Simulation summary

Ti substituting for Hf in a TiN(001)/monoclinic HfO₂(010)/TiN(001) stack carrying 7.5 extra O atoms per nm², 2.9 Å from the outermost electrode plane at interface 1, site bonded to 7 O, 9.4×10¹³ cm⁻² | hybrid DFT (HSE06) (remark: one site in one model; only its sign was checked against measurements) | shift of the metal/oxide barrier for electrons (positive toward higher effective work function) 0.10 eV
C-for-O substitution in the amorphous HfO₂ layer of an Pt(111)-electrode stack, mixed Hf/Pt site (2 Hf, 1 Pt), 1.2 Å from the electrode's outermost plane at interface 1, 9.9×10¹³ cm⁻² | hybrid DFT (HSE06) (remark: one site in one model; the defect moves or rebonds away from this site; includes another atom's leaving its site; includes a wider rearrangement of the stack; run without spin; only its sign was checked against measurements) | shift of the metal/oxide barrier for electrons (positive toward higher effective work function) 0.06 eV
one Si atom replacing Ti in the TiN(111)/o-Hf₀.₅Zr₀.₅O₂/TiN(111) structure with 5.6 added O per nm², at interface 1, in the electrode monolayer next to the oxide, with 3 N–defect and 3 O–defect bonds, 6.3×10¹³ cm⁻² | DFT-PBEsol (remark: one site in one model; the oxide holds a little charge at the Fermi level; only its sign was checked against measurements) | shift of the metal/oxide barrier for electrons (positive toward higher effective work function) -0.02 eV
an N vacancy in a stack of amorphous Al2O3 between TaN(001) electrodes, in the electrode's outer plane at interface 1, at a site bonded to 1 Al + 5 Ta, 8.0×10¹³ per cm² | DFT (r2SCAN) (remark: one site in one model; includes a wider rearrangement of the stack; another form of the defect shifts it differently; only its sign was checked against measurements) | shift of the metal/oxide barrier for electrons (positive toward higher effective work function) 0.02 eV
Cl on O's site in a stack of monoclinic ZrO2(010) between TiN(001) electrodes, 2.3 Å from the electrode's outer plane at interface 1, at a site bonded to 1 Ti + 2 Zr, 9.2×10¹³ per cm² | DFT-PBEsol (remark: one site in one model; includes another atom's leaving its site; the oxide holds a little charge at the Fermi level; only its sign was checked against measurements) | shift of the metal/oxide barrier for electrons (positive toward higher effective work function) 0.01 eV
Al on Ta's site in a stack of amorphous HfO2 between TaN(001) electrodes with 4.8 more O per nm², in the electrode's outer plane at interface 1, at a site bonded to 5 N + 1 O, 8.0×10¹³ per cm² | hybrid DFT (HSE06) (remark: one site in one model; only its sign was checked against measurements) | shift of the metal/oxide barrier for electrons (positive toward higher effective work function) 0.01 eV
C vacancy in a stack of monoclinic HfO2(001) between Ti3AlC(001) electrodes, 2.0 Å into the electrode, measured from interface 1, bonded to 6×Ti, 7.5×10¹³/cm² | DFT (r2SCAN) (remark: one site in one model; only its sign was checked against measurements) | shift of the metal/oxide barrier for electrons (positive toward higher effective work function) 0.02 eV
H in place of O in the a-SiO₂ stack between Mo(110) electrodes, with an added 1.8 O/nm², mixed Mo/Si site (2 Mo, 1 Si), 1.1 Å from the electrode's outermost plane at interface 1, 8.9×10¹³ cm⁻² | DFT (r2SCAN) (remark: one site in one model; the defect moves or rebonds away from this site; includes a wider rearrangement of the stack; only its sign was checked against measurements) | shift of the metal/oxide barrier for electrons (positive toward higher effective work function) 0.16 eV
O vacancy in an m-HfO₂(010) stack contacted on both sides by W(110) electrodes, monoclinic HfO₂ region, 4.4 Å away from the last atomic plane of the electrode at interface 2, bonded to 3×Hf, 9.4×10¹³ cm⁻² | LAK (remark: one site in one model; only metastable here; another form of the defect shifts it differently; only its sign was checked against measurements) | shift of the metal/oxide barrier for electrons (positive toward higher effective work function) -0.23 eV
Y replacing Al in the Mo(110) / a-Al₂O₃ / Mo(110) stack with 6.2 O atoms per nm² in excess, 2.4 Å from the outermost electrode plane at interface 1, site bonded to 5 O, 8.9×10¹³ cm⁻² | DFT-PBEsol (remark: one site in one model; only its sign was checked against measurements) | shift of the metal/oxide barrier for electrons (positive toward higher effective work function) 0.04 eV
substitutional H at the O site in an amorphous Al₂O₃ stack between TiN(001) electrodes with 5.2 extra O/nm², mixed Al/Ti site (2 Al, 1 Ti), 1.8 Å from the electrode's outermost plane at interface 1, 8.6×10¹³ cm⁻² | hybrid DFT (HSE06) (remark: one site in one model; only its sign was checked against measurements) | shift of the metal/oxide barrier for electrons (positive toward higher effective work function) -0.14 eV
Ru vacancy in a stack of amorphous SiO2 between Ru(0001) electrodes with 1.1 more O per nm², at interface 1, in the electrode monolayer next to the oxide, with 1 O–defect and 9 Ru–defect bonds, 10.5×10¹³ cm⁻² | DFT-PBEsol (remark: one site in one model; only its sign was checked against measurements) | shift of the metal/oxide barrier for electrons (positive toward higher effective work function) -0.03 eV